| Compound | System | Method | Remark | Fermi level, counted upwards from the conduction band minimum, at which the ion takes two electrons and parts into a neutral O vacancy and a distant ion (charge +1) [eV] |
|---|---|---|---|---|
| F_O in low-density a-InGaZnO₄ (4.75 g/cm³) | on a fourfold-coordinated O site with Zn (1.95, 2.00, 2.05 Å) and In (2.06 Å) neighbors in the pristine host | HSE06 (relaxed in HSE06) | a learned potential made the glass; not checked against measurements; one site in one model | 0.51 |
| F on O's site in amorphous Ga-Zn oxide (Ga:Zn = 1:5) | mean over sites | HSE06 (relaxed in HSE06) | a learned potential made the glass; not checked against measurements | 0.21 |
| F occupying the oxygen site in amorphous 2:1:3 In-Ga-Zn oxide | oxygen position formerly bound to one zinc atom at 2.16 Å and three indium atoms at 2.05, 2.28 and 2.29 Å | DFT (r2SCAN) | a learned potential made the glass; not checked against measurements; one site in one model | 0.92 |
| substitutional fluorine impurity (F_O) in an amorphous oxide of Ga and Zn in the atomic ratio 5:1 | at the oxygen site bound to gallium at 1.81 and 1.92 Å and to zinc at 2.02 Å before defect formation | DFT (r2SCAN) | a learned potential made the glass; not checked against measurements; one site in one model | 0.36 |
| Cl occupying the oxygen site in amorphous 5:1:6 In-Ga-Zn oxide | threefold O site in the pristine host, with Ga at 1.82 Å and In at 2.13 and 2.19 Å | hybrid DFT (HSE06) | a learned potential made the glass; not checked against measurements; one site in one model | 0.70 |
| F on O's site in amorphous In-Zn oxide (In:Zn = 1:3) | at an O site originally bonded to Zn at 1.93 Å, Zn at 1.96 Å, In at 2.17 Å, Zn at 2.19 Å | HSE06 (relaxed in HSE06) | a learned potential made the glass; not checked against measurements; one site in one model | 1.01 |
| substitutional chlorine impurity (Cl_O) in an amorphous oxide of In and Ga in the atomic ratio 1:2 | O site, first-shell Ga at 1.88, 1.94, 2.03 and 2.07 Å in the undefected cell | DD-PBE0 | a learned potential made the glass; not checked against measurements; one site in one model; includes a lasting rearrangement of the glass | -0.34 |
| F on O's site in amorphous In-Ga-Zn oxide (In:Ga:Zn = 2:3:1) | mean over sites | HISS | a learned potential made the glass; not checked against measurements; some of the neutral vacancies are shallow in r2SCAN, and may ionise in a larger cell | 0.17 |
| substitutional fluorine impurity (F_O) in an amorphous oxide of In and Ga in the atomic ratio 2:1 | threefold O site in the pristine host, with Ga at 1.90 Å and In at 2.03 and 2.18 Å | DFT (r2SCAN) | a learned potential made the glass; not checked against measurements; one site in one model | 1.09 |
| substitutional fluorine impurity (F_O) in an amorphous oxide of In and Zn in the atomic ratio 2:1 | O site, first-shell In at 2.05, 2.10, 2.20 and 2.34 Å in the undefected cell | DFT (r2SCAN) | a learned potential made the glass; not checked against measurements; one site in one model | 0.97 |
| F occupying the oxygen site in amorphous 1:3:2 In-Ga-Zn oxide | fourfold O site in the pristine host, with Ga at 1.82 Å and Zn at 1.99, 2.00 and 2.02 Å | HISS | a learned potential made the glass; not checked against measurements; one site in one model | 0.11 |
| Cl on O's site in amorphous In-Ga-Zn oxide (In:Ga:Zn = 3:1:1) | at an O site originally bonded to Ga at 1.83 Å, In at 2.07 Å, In at 2.20 Å | DFT (r2SCAN) | a learned potential made the glass; not checked against measurements; one site in one model; includes a lasting rearrangement of the glass | 1.07 |